Computed values

Formula & System & Method & Remark & Result \\
\hline
a Ge vacancy near the interface of SiO2 on Si0.75Ge0.25(110) strained to Si & 2.8 Å into the Si0.75Ge0.25 from interface 1, at a site bonded to 4 Si & TASK & one site in one model; a metastable level in HSE06; a nearby site is lower; a lower state of another sort isn't counted; the same calculation in HSE06 missed its lab check & transition level above valence band of Si0.75Ge0.25 (-1/-2) 0.76 eV \\
Ti_Si near the interface of HfO₂/SiO₂ on Si₀.₇₅Ge₀.₂₅(001) strained to Si & 3.2 Å deep in Si₀.₇₅Ge₀.₂₅, from interface 1 at its top (001) face bordering SiO₂ & HSE06 & one site in one model & transition level above valence band of Si0.75Ge0.25 (0/-1) 0.48 eV \\
In on Si's site with added H near the interface of pseudomorphic Si0.75Ge0.25 on Si(001) & 3.4 Å from interface 1 on the Si side & r2SCAN & one site in one model; one charge is only metastable; the passivant doesn't stay bonded at the defect; the same calculation in HSE06 missed its lab check & transition level above valence band of Si0.75Ge0.25 (0/-1) 1.48 eV; transition level above valence band of Si0.75Ge0.25 (0/-2) 0.91 eV \\